Calculated properties

| compound | case | method | length of the Ga–C bond that is cleaved in the reaction [Å] | Mayer bond order for the gallium–carbon bond that undergoes cleavage in the reaction | length of the H–O bond that is cleaved in the reaction [Å] | Mayer bond order for the hydrogen–oxygen bond that undergoes cleavage in the reaction | Ga–O separation for the bond created by the reaction [Å] | Ga-O Mayer bond order (bond formed by the reaction) |
|---|---|---|---|---|---|---|---|---|
| entrance-channel complex of the protolysis Ga(C$_2$H$_5$)$_3$(g) + CH$_3$C(O)OH(g) → Ga(CH$_3$C(O)O)(C$_2$H$_5$)$_2$(g) + C$_2$H$_6$(g) | multiplicity = 1 | ωB97X-D3(BJ) | 2.02 | 0.89 | 0.98 | 0.91 | 2.17 | 0.30 |